First-principles data

With PET-MAD-S 1.6 (machine-learned potential), we obtain for cubic TiNbMo2 (space group Fm-3m, #225) (remark: without LO-TO splitting) a highest zone-center phonon frequency of 247 cm-1.
With PET-OMat-S (machine-learned potential), we obtain for monoclinic HgZn2Se3 (space group Cc, #9) (remark: without LO-TO splitting) a highest zone-center phonon frequency of 206 cm-1.
With DFT-PBEsol, we obtain for cubic BaCuAs (space group P2_13, #198) (remark: without LO-TO splitting) a highest zone-center phonon frequency of 215 cm-1.
Calculations on YRh2PdGa4 (space group R-3m) with PET-MAD-S 1.6 (machine-learned potential) (remark: without LO-TO splitting) yield a highest zone-center phonon frequency of 219 cm-1.
With PET-MAD-S 1.6 (machine-learned potential), we obtain for tetragonal Ti3NbRu4 (space group P4/mmm, #123) (remark: without LO-TO splitting) a highest zone-center phonon frequency of 338 cm-1.
Calculations on trigonal SrRuAlO6 (space group P312, #149) with MACE-MPA-0 (machine-learned potential) (remark: without LO-TO splitting) yield a highest zone-center phonon frequency of 661 cm-1.
With DFT-PBEsol, we obtain for Y4ZnC2Bi (space group P-6m2) (remark: without LO-TO splitting) a highest zone-center phonon frequency of 429 cm-1.
Calculations on Nb4SiBi2 (space group I4/mcm) with DFT-PBEsol (remark: without LO-TO splitting) yield a highest zone-center phonon frequency of 486 cm-1.
With DFT-PBEsol, we obtain for tetragonal IrAu2Zn5 (space group I4/mmm, #139) (remark: without LO-TO splitting) a highest zone-center phonon frequency of 197 cm-1.
With DFT-PBEsol, we obtain for tetragonal MgLaY (space group I4mm, #107) (remark: without LO-TO splitting) a highest zone-center phonon frequency of 203 cm-1.
Calculations on rhombohedral NaHgF3 (space group R3c, #161) with PET-MAD-S 1.6 (machine-learned potential) (remark: without LO-TO splitting) yield a highest zone-center phonon frequency of 406 cm-1.
With DFT-PBEsol, we obtain for rhombohedral Y2NO (space group R-3m, #166) (remark: without LO-TO splitting) a highest zone-center phonon frequency of 463 cm-1.
With MACE-MPA-0 (machine-learned potential), we obtain for tetragonal ordered Mg0.4Cd0.2Zn0.4S (space group I-4m2, #119) (remark: without LO-TO splitting) a highest zone-center phonon frequency of 386 cm-1.
With MACE-MPA-0 (machine-learned potential), we obtain for trigonal BaLaZn2Si2 (space group P-3m1, #164) (remark: without LO-TO splitting) a highest zone-center phonon frequency of 257 cm-1.
With Stillinger-Weber (force field), we obtain for rhombohedral ordered Cd0.2Zn0.8S0.4Te0.6 (space group R3m, #160) (remark: without LO-TO splitting) a highest zone-center phonon frequency of 417 cm-1.
Calculations on K2MgH3F (space group Immm) with DFT-PBEsol (remark: without LO-TO splitting) yield a highest zone-center phonon frequency of 1223 cm-1.